Calculated properties

Calculations on PdPtAgZn (P4mm) with DFT (r2SCAN) yield a shear modulus of 49.6 GPa, a Young's modulus of 135 GPa, a Poisson ratio of 0.36, a density of 13.1 g/cm³, a hydrostatic bulk modulus of 162 GPa and a universal anisotropy index of 1.8. With DFT (r2SCAN), we obtain for AuZn (I4_1/amd) an interband ε2 (0.5 eV) of 13, an interband ε2 (0.75 eV) of 31, an interband ε2 (1 eV) of 21, an interband ε2 (1.25 eV) of 31, an interband ε2 (1.5 eV) of 34 and an interband ε2 (2 eV) of 23. Calculations on Cd4BeSe5 (I-4) with r²SCAN+rVV10 shifted to the HSE06 gap yield a calculated onset above band gap of 0.03 eV, an onset of direct absorption at 10 per μm of 3.22 eV, a direct absorption at 589 nm of 2.5 per μm and an efficiency of an ideal solar cell 0.5 μm thick by direct absorption of 22.1 %. Calculations on Pb2Sb2S5 (Pnma) with r²SCAN+rVV10 yield a bulk modulus of 36 GPa. With r²SCAN+U, we obtain for SrMnO2Cl (Cmcm) an electrons per atom (filled shells, Mn 3d) of 5.0, a band centre from the valence band top (filled shells, Mn 3d) of -2.68 eV, an electrons per atom (filled shells, O 2p) of 5.1, a band centre from the valence band top (filled shells, O 2p) of -1.98 eV, an electrons per atom (filled shells, Cl 3p) of 5.8 and a band centre from the valence band top (filled shells, Cl 3p) of -1.82 eV. With DFT (r2SCAN), we obtain for Sc3Ru2Sn (P4/mmm) a field gradient Vzz (Ru) of 3.48 ×10²¹ V/m², a field gradient's asymmetry (Ru) of 0.00, a quadrupole coupling size (Ru) of 38.8 MHz, a highest NQR line (Ru) of 11.6 MHz, a field gradient Vzz (Sn) of -6.59 ×10²¹ V/m² and a field gradient's asymmetry (Sn) of 0.00. Calculations on Hf3Pd2CuZn3 (P-62m) with DFT (r2SCAN) yield a volume of 16.5 Å³/atom. Calculations on NiTi3V2(PO4)6 (R3) with r²SCAN+U shifted to the HSE06 gap yield a refractive index at long wavelengths of 1.90, an electronic permittivity of 3.61, a birefringence at long wavelengths of 0.157, a birefringence at 589 nm of 1.232, an onset of direct absorption at 1 per μm of 1.91 eV and a calculated onset above band gap of 0.17 eV.